Computed values

With DFT (PBEsol), we obtain for a Cd_Mg center in tetragonal Mg2Rh [I4/mcm] (1 in 16) a substitution energy E_sub of 0.3 eV.
With DFT (PBEsol), we obtain for Ga substituting for Ni in L12 PtNi3 [Pm-3m] (1 in 24) a substitution energy E_sub of -1.2 eV.
Calculations on a Cd_Bi center in triclinic Bi2MnO8Pd3 [P-1] (1 in 4) with r2SCAN+rVV10 (remark: doubtful: it includes the strain energy of another functional's geometry) yield a substitution energy E_sub of 0.2 eV.
With DFT (PBEsol), we obtain for a Hg_Zn center in orthorhombic Cd3O4Zn [Pmn21] (1 in 4) a substitution energy E_sub of 2.6 eV.